* BiInSb2S6 (space group Cm): rVV10 bulk modulus 36 GPa
* Ta3W2Cu (space group P4/mmm): HSE06 bulk modulus 220 GPa